Task: estimate the a learned potential result for glassy S61.6Ge24Te14.4.
Answer: density 2.987 g/cm³, number density 32.350 atoms/nm³ and mean coordination 2.500

Q: What does r2SCAN+rVV10 give for glassy Al2O3-SiO2-Y2O3 (molar ratio 53.2:38.7:8.1) (remark: a learned potential made the glass)?
A: The density is 3.109 g/cm³, the Young's modulus is 109.520 GPa, the mean coordination of the cations is 4.520, the mean bond length is 1.836 Å and the formation energy is -3.200 eV/atom.